Relaxed structures from a DFT study of F on C's site at the C core of the basal 90° Shockley partial in SiC (P63mc)

They can include metastable forms and reference structures, such as a clean host or a free molecule. Learned potentials proposed many of the starting structures, and made any amorphous part.

The defect in the dipole's cell (C447FSi448, charge -1), relaxed in r2SCAN:
896
Lattice="19.5304 -20.1947 -1.4829 17.7455 20.1947 1.5496 0 0 12.3107" pbc="T T T"
C 7.002 -2.959 -0.06
Si 5.307 -2.252 -0.059
C 19.09 -17.974 -0.017
Si 20.888 -17.349 -0.009
C 20.974 -15.454 0.008
C 15.683 -15.427 -0.008
Si 17.457 -14.805 0.001
Si 22.767 -14.828 0.019
C 17.496 -12.912 0.018
C 22.81 -12.922 0.037
Si 15.734 -12.278 0.015
Si 21.038 -12.289 0.03
C 10.431 -10.407 0.02
C 15.736 -10.4 0.029
C 21.052 -10.394 0.043
Si 13.964 -9.776 0.027
Si 19.273 -9.765 0.039
C 8.66 -7.927 0.006
C 13.948 -7.901 0.039
Si 10.433 -7.315 0.023
Si 15.704 -7.264 0.048
C 10.433 -5.453 0.035
C 31.813 -5.323 0.035
Si 6.941 -4.826 -0.025
Si 12.161 -4.736 0.02
Si 28.182 -4.579 0.04
C 12.131 -2.78 0.002
C 33.732 -2.817 0.004
C 28.172 -2.605 0.005
Si 31.965 -2.154 -0.014
Si 26.382 -12.314 0.061
C 26.396 -10.396 0.061
Si 24.618 -9.75 0.056
C 19.257 -7.869 0.053
C 24.618 -7.833 0.066
C 29.973 -7.83 0.058
Si 21.027 -7.235 0.061
Si 26.401 -7.181 0.069
C 15.659 -5.387 0.066
C 20.978 -5.343 0.079
C 26.388 -5.259 0.081
Si 17.401 -4.733 0.072
Si 22.745 -4.696 0.09
C 17.287 -2.838 0.093
C 22.631 -2.802 0.119
Si 10.324 -2.319 0.111
Si 15.477 -2.238 0.081
Si 20.804 -2.19 0.107
Si 26.23 -2.077 0.131
C 15.177 -0.342 0.103
C 20.584 -0.306 0.127
Si 18.774 0.317 0.109
Si 24.052 0.37 0.189
C 25.845 -0.221 0.298
Si 13.395 0.368 0.371
C 9.728 -0.521 0.481
C 8.211 -0.549 1.192
C 29.618 -0.197 1.308
Si 31.407 0.383 1.432
Si 18.235 -17.336 1.523
C 18.32 -15.444 1.539
Si 14.828 -14.777 1.533
Si 20.103 -14.815 1.548
Si 13.089 -12.268 1.55
Si 7.776 -7.329 1.54
C 7.791 -5.475 1.525
C 4.421 -2.879 1.485
C 30.997 -2.763 1.538
Si 7.878 -2.383 1.472
Si 2.697 -2.216 1.483
Si 34.664 -2.191 1.539
Si 29.209 -2.054 1.505
C 2.869 -0.319 1.466
C 34.868 -0.296 1.503
Si 4.671 0.298 1.45
Si 36.669 0.329 1.521
C 4.894 2.191 1.483
C 31.58 2.272 1.504
Si 6.732 2.789 1.502
Si 33.354 2.879 1.521
Si 28.163 3.023 1.528
C 6.796 4.693 1.531
C 28.176 4.871 1.543
Si 29.945 5.453 1.542
C 15.799 12.302 1.538
C 21.104 12.287 1.543
Si 17.585 12.926 1.536
Si 22.877 12.899 1.543
Si 12.242 12.967 1.536
C 17.643 14.819 1.518
C 22.913 14.774 1.525
Si 14.099 15.479 1.513
Si 19.435 15.45 1.516
C 19.546 17.347 1.492
Si 17.803 17.991 1.488
C 23.641 -15.466 1.561
C 14.853 -12.895 1.551
C 20.147 -12.916 1.565
C 25.48 -12.94 1.596
Si 18.38 -12.286 1.561
Si 23.707 -12.295 1.582
C 13.086 -10.402 1.561
C 18.389 -10.399 1.574
C 23.723 -10.389 1.591
Si 11.314 -9.79 1.558
Si 16.615 -9.768 1.571
Si 21.942 -9.757 1.586
Si 27.29 -9.749 1.603
C 11.305 -7.926 1.563
C 16.596 -7.882 1.584
C 21.933 -7.854 1.598
C 27.297 -7.821 1.606
Si 13.054 -7.273 1.566
Si 18.358 -7.247 1.592
Si 23.71 -7.212 1.606
Si 29.081 -7.176 1.596
C 13.019 -5.389 1.574
C 18.306 -5.36 1.608
C 23.673 -5.313 1.623
C 29.094 -5.24 1.582
Si 9.557 -4.882 1.583
Si 14.761 -4.748 1.601
Si 20.062 -4.717 1.619
Si 30.925 -4.665 1.571
Si 25.451 -4.648 1.63
C 9.575 -3.051 1.635
C 14.661 -2.857 1.628
C 19.945 -2.824 1.64
Si 12.876 -2.231 1.631
Si 18.132 -2.207 1.631
C 17.912 -0.322 1.639
Si 16.089 0.302 1.649
C 15.935 2.196 1.637
C 21.253 2.229 1.637
C 26.429 2.392 1.638
Si 17.7 2.83 1.629
Si 22.988 2.879 1.64
C 12.226 4.68 1.618
C 17.612 4.721 1.608
C 22.922 4.763 1.609
Si 8.609 5.293 1.584
Si 14.013 5.326 1.606
Si 19.377 5.362 1.605
Si 24.663 5.437 1.596
C 8.627 7.223 1.57
C 13.988 7.233 1.584
C 19.338 7.256 1.585
C 24.644 7.307 1.578
C 29.952 7.322 1.558
Si 12.197 7.852 1.575
Si 17.556 7.875 1.58
Si 22.87 7.901 1.58
Si 28.179 7.93 1.562
C 12.203 9.769 1.557
C 17.55 9.766 1.562
C 22.859 9.773 1.565
Si 10.428 10.431 1.551
Si 15.774 10.398 1.556
Si 21.091 10.4 1.561
Si 26.404 10.4 1.565
C 25.359 -2.748 1.666
Si 23.496 -2.158 1.662
C 23.228 -0.279 1.713
Si 21.428 0.338 1.667
C 10.488 2.111 1.658
Si 12.283 2.787 1.673
C 12.554 -0.363 1.831
Si 10.65 0.214 1.876
Si 26.625 0.546 1.879
Si 7.462 0.209 2.812
Si 28.83 0.549 2.81
C 5.587 -0.356 2.931
C 7.009 -2.978 3.022
Si 5.328 -2.252 3.008
C 32.23 -0.267 2.986
Si 2.039 0.32 3.004
Si 34.027 0.345 3.035
C 7.663 2.113 3.013
C 2.217 2.213 3.015
C 29.004 2.395 3.046
Si 4.03 2.831 3.021
C 16.889 17.358 3.033
C 19.087 -17.972 3.062
Si 20.884 -17.345 3.07
C 20.971 -15.451 3.087
C 15.683 -15.427 3.07
Si 17.456 -14.804 3.079
Si 22.764 -14.825 3.098
C 17.495 -12.911 3.096
C 22.808 -12.92 3.115
Si 15.733 -12.277 3.093
Si 21.037 -12.288 3.108
Si 26.384 -12.315 3.139
C 10.431 -10.407 3.095
C 15.734 -10.399 3.105
C 21.051 -10.393 3.12
C 26.398 -10.396 3.139
Si 13.962 -9.773 3.099
Si 19.273 -9.764 3.116
Si 24.619 -9.75 3.133
C 8.652 -7.94 3.085
C 13.943 -7.893 3.104
C 19.257 -7.869 3.128
C 24.619 -7.833 3.143
C 29.973 -7.829 3.136
Si 10.424 -7.34 3.106
Si 15.702 -7.26 3.12
Si 21.028 -7.234 3.137
Si 26.402 -7.181 3.147
C 10.418 -5.494 3.122
C 15.655 -5.379 3.136
C 31.813 -5.323 3.114
Si 6.941 -4.844 3.057
Si 12.145 -4.805 3.13
Si 17.402 -4.732 3.148
Si 28.182 -4.579 3.118
C 33.731 -2.817 3.083
C 28.172 -2.605 3.082
Si 31.965 -2.154 3.064
C 34.196 2.236 3.059
Si 30.763 2.943 3.05
C 9.516 4.631 3.137
C 14.935 4.706 3.148
C 20.277 4.737 3.148
C 25.544 4.836 3.136
C 30.808 4.816 3.076
Si 5.916 5.34 3.066
Si 11.31 5.296 3.149
Si 16.708 5.348 3.143
Si 22.03 5.384 3.144
Si 27.299 5.472 3.092
C 11.304 7.219 3.122
C 16.67 7.247 3.123
C 21.997 7.271 3.122
C 27.295 7.332 3.099
Si 9.525 7.863 3.108
Si 14.882 7.865 3.119
Si 20.219 7.883 3.12
Si 25.521 7.923 3.112
C 9.535 9.787 3.093
C 14.881 9.765 3.1
C 20.208 9.767 3.103
C 25.515 9.784 3.104
Si 13.103 10.407 3.094
Si 18.438 10.4 3.098
Si 23.742 10.396 3.101
C 13.126 12.321 3.078
C 18.458 12.295 3.079
C 23.746 12.269 3.085
Si 14.92 12.936 3.074
Si 20.236 12.918 3.078
C 14.975 14.834 3.056
C 20.288 14.805 3.06
Si 22.07 15.423 3.06
Si 16.778 15.46 3.054
C 20.979 -5.343 3.154
C 26.388 -5.259 3.159
Si 22.746 -4.695 3.166
C 12.089 -2.925 3.158
C 17.292 -2.84 3.168
C 22.633 -2.801 3.194
Si 10.322 -2.388 3.217
Si 15.493 -2.222 3.17
Si 20.806 -2.19 3.18
Si 26.231 -2.077 3.208
C 15.265 -0.335 3.202
C 20.587 -0.306 3.195
Si 18.779 0.32 3.177
C 13.245 2.176 3.212
C 18.61 2.212 3.168
C 23.868 2.261 3.186
Si 9.532 2.695 3.163
Si 15.019 2.814 3.18
Si 20.359 2.85 3.171
Si 25.569 2.974 3.174
Si 13.427 0.282 3.303
Si 24.053 0.37 3.266
C 25.846 -0.221 3.375
C 9.888 -0.556 3.541
C 8.305 -0.548 4.234
C 29.616 -0.197 4.386
Si 7.898 -2.382 4.544
C 2.917 -0.319 4.526
Si 4.751 0.293 4.496
Si 31.405 0.383 4.51
C 4.923 2.187 4.546
Si 18.233 -17.335 4.6
C 23.645 -15.469 4.632
C 18.319 -15.443 4.617
Si 14.828 -14.778 4.611
Si 20.102 -14.814 4.626
C 14.854 -12.896 4.628
C 20.146 -12.915 4.643
Si 13.09 -12.27 4.626
Si 18.379 -12.286 4.638
C 13.088 -10.405 4.636
Si 11.314 -9.8 4.637
Si 16.614 -9.769 4.646
C 11.306 -7.94 4.644
Si 7.772 -7.339 4.621
Si 13.06 -7.298 4.649
C 7.786 -5.486 4.608
Si 30.925 -4.665 4.649
C 4.436 -2.873 4.558
C 30.997 -2.763 4.616
Si 2.711 -2.215 4.557
Si 34.663 -2.19 4.617
Si 29.208 -2.054 4.583
C 34.865 -0.296 4.582
Si 36.665 0.33 4.602
C 31.579 2.272 4.582
Si 6.769 2.767 4.559
Si 33.353 2.879 4.599
Si 28.163 3.023 4.606
C 6.809 4.68 4.6
C 28.176 4.871 4.62
Si 29.945 5.453 4.619
C 8.63 7.219 4.646
C 29.952 7.321 4.635
Si 28.18 7.929 4.638
C 12.205 9.771 4.637
C 17.55 9.766 4.641
C 22.859 9.771 4.643
Si 10.429 10.433 4.63
Si 15.775 10.399 4.636
Si 21.09 10.398 4.639
Si 26.4 10.392 4.643
C 15.799 12.302 4.617
C 21.102 12.284 4.62
Si 17.585 12.926 4.615
Si 22.876 12.893 4.621
Si 12.242 12.968 4.614
C 17.643 14.819 4.597
C 22.912 14.766 4.603
Si 19.434 15.449 4.596
Si 14.099 15.479 4.591
C 19.544 17.345 4.576
Si 17.801 17.991 4.57
C 17.98 19.887 4.551
C 25.481 -12.943 4.669
Si 23.708 -12.296 4.658
C 18.389 -10.399 4.65
C 23.724 -10.39 4.668
Si 21.942 -9.758 4.663
Si 27.291 -9.751 4.68
C 16.595 -7.882 4.656
C 21.933 -7.854 4.675
C 27.298 -7.821 4.684
Si 18.359 -7.249 4.666
Si 23.711 -7.213 4.684
Si 29.081 -7.176 4.674
C 13.031 -5.431 4.66
C 18.31 -5.363 4.681
C 23.673 -5.313 4.7
C 29.094 -5.24 4.66
Si 9.552 -4.907 4.67
Si 14.764 -4.759 4.678
Si 20.066 -4.719 4.694
Si 25.451 -4.648 4.708
C 9.568 -3.08 4.73
C 14.671 -2.869 4.702
C 19.955 -2.826 4.715
C 25.36 -2.748 4.743
Si 12.882 -2.267 4.712
Si 18.149 -2.208 4.705
Si 23.497 -2.158 4.738
C 17.955 -0.322 4.714
Si 16.149 0.303 4.718
Si 21.428 0.337 4.742
C 10.514 2.088 4.737
C 15.95 2.197 4.713
C 21.251 2.229 4.715
C 26.428 2.391 4.715
Si 12.307 2.765 4.742
Si 17.707 2.834 4.707
Si 22.987 2.878 4.719
C 12.235 4.669 4.693
C 17.617 4.723 4.686
C 22.921 4.763 4.687
Si 8.62 5.284 4.659
Si 14.019 5.323 4.686
Si 19.379 5.364 4.683
Si 24.663 5.436 4.673
C 13.99 7.232 4.661
C 19.34 7.257 4.663
C 24.644 7.307 4.655
Si 12.201 7.854 4.658
Si 17.557 7.874 4.66
Si 22.87 7.9 4.658
C 12.601 -0.385 4.825
C 23.227 -0.28 4.788
Si 10.722 0.186 4.98
Si 26.623 0.546 4.958
Si 7.518 0.208 5.901
Si 28.828 0.548 5.889
C 5.626 -0.355 6.004
C 19.091 -17.973 6.137
Si 20.889 -17.347 6.142
C 15.683 -15.427 6.148
Si 6.949 -4.834 6.138
C 7.028 -2.96 6.105
Si 5.345 -2.247 6.085
Si 31.964 -2.154 6.142
C 32.228 -0.266 6.064
Si 2.06 0.32 6.067
Si 34.025 0.346 6.113
C 7.684 2.109 6.085
C 2.225 2.213 6.085
C 34.195 2.236 6.137
C 29.004 2.395 6.124
Si 4.042 2.827 6.087
Si 30.762 2.943 6.128
Si 5.92 5.333 6.135
C 14.974 14.834 6.134
C 20.292 14.806 6.138
Si 22.076 15.426 6.137
Si 16.777 15.459 6.133
C 16.887 17.357 6.112
C 20.974 -15.452 6.162
Si 17.457 -14.805 6.157
Si 22.768 -14.829 6.172
C 17.496 -12.912 6.174
C 22.809 -12.922 6.192
Si 15.735 -12.28 6.17
Si 21.038 -12.29 6.186
Si 26.384 -12.316 6.213
C 10.43 -10.411 6.175
C 15.738 -10.403 6.182
C 21.052 -10.395 6.198
C 26.397 -10.397 6.216
Si 13.966 -9.784 6.178
Si 19.273 -9.765 6.193
Si 24.619 -9.75 6.211
C 8.651 -7.944 6.165
C 13.951 -7.912 6.184
C 19.257 -7.871 6.204
C 24.618 -7.833 6.221
C 29.974 -7.831 6.214
Si 10.425 -7.352 6.186
Si 15.705 -7.269 6.196
Si 21.028 -7.236 6.214
Si 26.402 -7.181 6.225
C 10.42 -5.51 6.204
C 15.665 -5.39 6.208
C 20.98 -5.345 6.23
C 26.387 -5.259 6.237
C 31.812 -5.323 6.191
Si 12.152 -4.837 6.204
Si 17.41 -4.738 6.222
Si 22.747 -4.696 6.243
Si 28.182 -4.579 6.196
C 12.101 -2.968 6.219
C 17.313 -2.848 6.238
C 33.73 -2.817 6.161
C 28.171 -2.605 6.16
Si 15.521 -2.233 6.236
C 15.335 -0.348 6.247
Si 9.557 2.68 6.242
C 9.524 4.622 6.211
C 14.938 4.7 6.226
C 20.276 4.736 6.227
C 25.544 4.835 6.214
C 30.808 4.816 6.153
Si 11.32 5.276 6.229
Si 16.708 5.344 6.222
Si 22.03 5.383 6.223
Si 27.299 5.471 6.169
C 11.308 7.208 6.2
C 16.671 7.244 6.201
C 21.997 7.27 6.201
C 27.295 7.331 6.176
Si 9.528 7.859 6.184
Si 14.882 7.86 6.199
Si 20.219 7.882 6.2
Si 25.521 7.92 6.19
C 9.537 9.784 6.169
C 14.881 9.762 6.179
C 20.209 9.766 6.182
C 25.514 9.78 6.184
Si 13.104 10.407 6.174
Si 18.438 10.398 6.177
Si 23.741 10.393 6.18
C 13.126 12.321 6.156
C 18.459 12.295 6.158
C 23.744 12.265 6.165
Si 14.92 12.936 6.153
Si 20.237 12.918 6.156
C 22.637 -2.802 6.271
Si 10.344 -2.401 6.299
Si 20.813 -2.191 6.257
Si 26.229 -2.077 6.286
C 20.598 -0.307 6.276
Si 13.524 0.255 6.287
Si 18.795 0.317 6.258
Si 24.049 0.369 6.344
C 13.267 2.152 6.277
C 18.609 2.21 6.25
C 23.867 2.26 6.264
Si 15.028 2.805 6.256
Si 20.358 2.849 6.251
Si 25.568 2.973 6.252
C 25.843 -0.221 6.453
C 9.959 -0.561 6.623
C 8.356 -0.534 7.346
C 29.616 -0.197 7.464
C 4.439 -2.869 7.63
Si 7.933 -2.362 7.633
Si 2.713 -2.213 7.629
C 2.919 -0.318 7.595
Si 4.754 0.294 7.562
Si 31.405 0.383 7.588
C 4.922 2.187 7.615
Si 6.765 2.767 7.624
C 19.55 17.347 7.648
Si 17.806 17.992 7.644
C 17.993 19.888 7.62
Si 18.236 -17.336 7.677
C 23.646 -15.472 7.708
C 18.321 -15.445 7.694
Si 14.829 -14.778 7.689
Si 20.104 -14.816 7.703
C 14.855 -12.897 7.706
C 20.148 -12.917 7.72
C 25.482 -12.945 7.746
Si 13.09 -12.271 7.705
Si 18.381 -12.287 7.716
Si 23.708 -12.298 7.735
C 13.09 -10.407 7.716
C 18.39 -10.4 7.729
C 23.724 -10.391 7.745
Si 11.315 -9.802 7.717
Si 16.616 -9.772 7.724
Si 21.942 -9.758 7.741
C 11.307 -7.944 7.725
C 16.597 -7.887 7.734
Si 7.774 -7.33 7.7
Si 13.066 -7.312 7.725
Si 18.36 -7.252 7.744
C 7.791 -5.473 7.689
C 13.046 -5.455 7.731
C 29.094 -5.241 7.737
Si 30.924 -4.665 7.727
C 30.996 -2.763 7.694
Si 12.92 -2.314 7.741
Si 34.664 -2.19 7.693
Si 29.208 -2.054 7.661
C 34.868 -0.296 7.656
Si 36.671 0.33 7.673
C 31.579 2.273 7.66
Si 33.353 2.879 7.677
Si 28.163 3.023 7.683
C 6.808 4.68 7.669
C 28.176 4.871 7.698
Si 8.617 5.288 7.725
Si 29.945 5.453 7.697
C 8.628 7.221 7.718
C 13.989 7.22 7.739
C 19.337 7.253 7.742
C 24.644 7.306 7.734
C 29.953 7.321 7.713
Si 12.201 7.847 7.735
Si 17.553 7.868 7.74
Si 22.87 7.899 7.737
Si 28.18 7.927 7.717
C 12.205 9.766 7.715
C 17.549 9.762 7.72
C 22.859 9.771 7.722
Si 10.43 10.43 7.708
Si 15.774 10.396 7.715
Si 21.091 10.399 7.717
Si 26.399 10.389 7.723
C 15.8 12.301 7.695
C 21.105 12.286 7.699
Si 17.586 12.926 7.693
Si 22.878 12.897 7.7
Si 12.242 12.967 7.692
C 17.644 14.819 7.674
C 22.918 14.773 7.682
Si 14.098 15.479 7.669
Si 19.437 15.45 7.672
Si 27.291 -9.752 7.757
C 21.932 -7.855 7.753
C 27.297 -7.823 7.761
Si 23.71 -7.213 7.762
Si 29.081 -7.177 7.751
C 18.314 -5.369 7.758
C 23.672 -5.313 7.779
Si 9.563 -4.898 7.75
Si 14.778 -4.775 7.75
Si 20.069 -4.721 7.772
Si 25.45 -4.648 7.786
C 9.593 -3.078 7.813
C 14.708 -2.891 7.766
C 19.963 -2.829 7.791
C 25.358 -2.748 7.822
Si 18.162 -2.212 7.779
Si 23.496 -2.159 7.818
C 12.737 -0.447 7.755
C 17.965 -0.327 7.792
Si 16.154 0.289 7.792
Si 21.425 0.335 7.826
C 10.529 2.071 7.811
C 15.939 2.179 7.799
C 21.251 2.227 7.795
C 26.428 2.391 7.793
Si 12.312 2.707 7.826
Si 17.696 2.825 7.79
Si 22.986 2.877 7.797
C 12.244 4.635 7.776
C 17.611 4.715 7.766
C 22.921 4.762 7.765
Si 14.015 5.303 7.764
Si 19.375 5.359 7.763
Si 24.663 5.436 7.752
C 23.225 -0.281 7.87
Si 10.928 0.158 8.013
Si 26.622 0.546 8.035
Si 7.498 0.225 9.021
Si 28.828 0.548 8.967
C 5.597 -0.349 9.078
C 32.23 -0.267 9.141
Si 2.055 0.319 9.137
C 19.092 -17.974 9.214
Si 20.89 -17.349 9.22
C 20.975 -15.454 9.24
C 15.684 -15.428 9.226
Si 17.458 -14.805 9.235
Si 22.769 -14.83 9.25
Si 15.735 -12.279 9.249
C 8.653 -7.94 9.242
Si 6.955 -4.808 9.217
C 7.033 -2.923 9.185
C 33.731 -2.817 9.237
C 28.171 -2.605 9.238
Si 5.338 -2.236 9.158
Si 31.965 -2.154 9.219
Si 34.027 0.345 9.189
C 7.658 2.128 9.155
C 2.225 2.211 9.159
C 34.197 2.236 9.214
C 29.004 2.395 9.201
Si 4.042 2.824 9.16
Si 30.762 2.943 9.206
C 30.808 4.816 9.231
Si 5.921 5.331 9.209
Si 27.299 5.471 9.248
C 9.536 9.781 9.247
C 13.126 12.319 9.233
C 18.46 12.295 9.235
C 23.746 12.27 9.243
Si 14.92 12.936 9.23
Si 20.239 12.92 9.234
C 14.975 14.834 9.211
C 20.294 14.808 9.215
Si 22.078 15.432 9.213
Si 16.778 15.46 9.209
C 16.889 17.358 9.186
C 17.497 -12.912 9.252
C 22.81 -12.923 9.269
Si 21.039 -12.29 9.263
Si 26.383 -12.317 9.291
C 10.43 -10.41 9.255
C 15.738 -10.402 9.261
C 21.052 -10.395 9.276
C 26.397 -10.398 9.293
Si 13.965 -9.781 9.26
Si 19.273 -9.765 9.272
Si 24.619 -9.751 9.288
C 13.949 -7.906 9.271
C 19.256 -7.87 9.285
C 24.618 -7.833 9.299
C 29.973 -7.832 9.291
Si 10.426 -7.342 9.266
Si 15.707 -7.272 9.275
Si 21.027 -7.236 9.294
Si 26.401 -7.182 9.303
C 10.427 -5.5 9.285
C 15.671 -5.399 9.287
C 20.978 -5.344 9.311
C 26.387 -5.26 9.315
C 31.812 -5.323 9.269
Si 12.174 -4.851 9.273
Si 17.417 -4.746 9.3
Si 22.745 -4.696 9.323
Si 28.182 -4.58 9.274
C 12.155 -3.023 9.259
C 17.335 -2.86 9.313
Si 15.557 -2.255 9.306
Si 20.806 -2.192 9.34
C 15.361 -0.378 9.321
Si 18.777 0.312 9.345
C 18.607 2.206 9.33
C 23.867 2.26 9.342
Si 9.513 2.699 9.284
Si 14.983 2.737 9.347
Si 20.356 2.846 9.329
Si 25.568 2.973 9.33
C 9.509 4.633 9.271
C 14.912 4.655 9.307
C 20.275 4.734 9.305
C 25.544 4.835 9.292
Si 11.309 5.264 9.296
Si 16.691 5.322 9.302
Si 22.029 5.382 9.3
C 11.306 7.2 9.274
C 16.661 7.23 9.28
C 21.996 7.269 9.279
C 27.295 7.331 9.255
Si 9.527 7.854 9.259
Si 14.875 7.851 9.276
Si 20.218 7.882 9.277
Si 25.52 7.92 9.269
C 14.879 9.757 9.257
C 20.209 9.767 9.26
C 25.514 9.78 9.263
Si 13.103 10.404 9.251
Si 18.439 10.399 9.254
Si 23.742 10.396 9.258
C 22.633 -2.802 9.352
Si 10.44 -2.354 9.35
Si 26.229 -2.077 9.364
C 20.586 -0.309 9.362
Si 13.479 -0.02 9.378
Si 24.05 0.369 9.423
C 13.214 1.997 9.408
C 25.844 -0.221 9.531
C 10.584 -0.584 9.573
C 29.617 -0.197 10.541
C 8.019 -0.403 10.648
Si 4.716 0.291 10.642
C 4.431 -2.868 10.706
Si 7.893 -2.292 10.727
Si 2.705 -2.214 10.706
Si 13.006 -2.195 10.674
Si 29.209 -2.054 10.738
C 2.894 -0.319 10.671
C 34.869 -0.296 10.734
Si 31.406 0.383 10.665
C 4.911 2.183 10.698
C 31.58 2.272 10.738
Si 6.751 2.77 10.712
Si 14.098 15.479 10.746
Si 19.436 15.451 10.748
C 19.548 17.347 10.722
Si 17.805 17.992 10.719
C 17.99 19.888 10.693
Si 18.237 -17.337 10.755
C 23.644 -15.471 10.789
C 18.322 -15.445 10.772
Si 14.829 -14.778 10.767
Si 20.104 -14.816 10.78
C 14.854 -12.896 10.784
C 20.148 -12.917 10.798
C 25.482 -12.943 10.825
Si 13.09 -12.269 10.784
Si 18.381 -12.287 10.794
Si 23.708 -12.297 10.813
C 13.089 -10.404 10.796
C 18.39 -10.4 10.807
C 23.724 -10.391 10.823
Si 11.315 -9.796 10.796
Si 16.615 -9.77 10.804
Si 21.942 -9.758 10.819
Si 27.29 -9.752 10.835
C 11.309 -7.935 10.803
C 16.596 -7.884 10.818
C 21.932 -7.854 10.831
C 27.297 -7.822 10.839
Si 7.779 -7.321 10.773
Si 13.063 -7.294 10.814
Si 18.358 -7.25 10.826
Si 23.71 -7.213 10.839
Si 29.081 -7.177 10.828
C 7.795 -5.463 10.761
C 13.044 -5.428 10.825
C 18.309 -5.365 10.844
C 29.094 -5.24 10.815
Si 9.555 -4.85 10.811
Si 14.783 -4.774 10.827
Si 30.925 -4.665 10.804
C 14.732 -2.91 10.835
C 30.997 -2.763 10.771
Si 34.665 -2.191 10.77
Si 36.671 0.329 10.75
Si 33.354 2.879 10.754
Si 28.163 3.023 10.761
C 12.201 4.597 10.843
C 6.803 4.68 10.751
C 17.61 4.714 10.843
C 22.921 4.762 10.843
C 28.176 4.871 10.776
Si 8.613 5.283 10.803
Si 13.991 5.283 10.836
Si 19.374 5.359 10.838
Si 24.663 5.436 10.83
Si 29.945 5.453 10.775
C 8.628 7.217 10.798
C 13.978 7.208 10.815
C 19.337 7.253 10.818
C 24.644 7.307 10.812
C 29.953 7.322 10.792
Si 12.196 7.845 10.809
Si 17.553 7.868 10.813
Si 22.87 7.9 10.814
Si 28.18 7.928 10.795
C 12.204 9.765 10.791
C 17.549 9.762 10.794
C 22.86 9.773 10.8
Si 10.428 10.429 10.785
Si 15.774 10.396 10.79
Si 21.093 10.402 10.795
Si 26.4 10.393 10.8
C 15.8 12.301 10.771
C 21.108 12.29 10.776
Si 17.585 12.926 10.77
Si 22.882 12.905 10.777
Si 12.242 12.967 10.769
C 17.644 14.82 10.751
C 22.923 14.784 10.759
C 23.672 -5.313 10.857
Si 20.064 -4.719 10.853
Si 25.45 -4.648 10.864
C 9.574 -3.003 10.854
C 19.951 -2.827 10.877
C 25.358 -2.748 10.9
Si 18.142 -2.212 10.868
Si 23.495 -2.159 10.896
C 17.926 -0.327 10.89
C 23.225 -0.28 10.948
Si 16.101 0.289 10.879
Si 21.424 0.336 10.905
C 10.323 2.065 10.882
C 15.936 2.18 10.882
C 21.251 2.227 10.872
C 26.428 2.391 10.871
Si 12.216 2.641 10.889
Si 17.696 2.823 10.865
Si 22.987 2.878 10.874
Si 9.799 0.182 10.962
Si 26.624 0.546 11.113
F 12.172 0.019 11.67
Si 28.83 0.548 12.044
C 5.457 -0.354 12.218
C 32.231 -0.267 12.219
Si 7.237 0.238 12.159
Si 2.048 0.317 12.224
C 2.222 2.21 12.241
Si 4.036 2.825 12.246
Si 34.028 0.345 12.267
C 7.593 2.127 12.283
C 34.197 2.235 12.292
C 29.005 2.395 12.279
Si 30.763 2.943 12.283
C 30.808 4.816 12.309
Si 5.919 5.334 12.292
Si 27.299 5.472 12.325
C 11.303 7.203 12.349
C 27.295 7.332 12.333
Si 9.525 7.856 12.337
Si 14.877 7.855 12.348
Si 25.521 7.923 12.347
C 9.535 9.782 12.325
C 14.879 9.759 12.33
C 20.209 9.768 12.335
C 25.515 9.784 12.341
Si 13.102 10.405 12.326
Si 18.438 10.399 12.33
Si 23.743 10.4 12.335
C 13.126 12.32 12.31
C 18.46 12.296 12.311
C 23.749 12.274 12.32
Si 14.92 12.936 12.307
Si 20.238 12.921 12.311
C 14.975 14.834 12.288
C 20.291 14.809 12.292
Si 22.074 15.432 12.289
Si 16.778 15.46 12.286
C 16.889 17.358 12.263
C 18.608 2.209 12.406
C 23.868 2.261 12.419
Si 9.468 2.703 12.4
Si 15.016 2.824 12.41
Si 20.357 2.849 12.405
Si 25.569 2.974 12.407
C 9.495 4.634 12.373
C 14.931 4.707 12.382
C 20.275 4.736 12.381
C 25.545 4.836 12.369
Si 11.3 5.269 12.371
Si 16.704 5.347 12.375
Si 22.029 5.384 12.377
C 16.668 7.245 12.356
C 21.996 7.27 12.356
Si 20.218 7.883 12.353
C 13.242 2.201 12.467
C 17.986 19.887 13.775
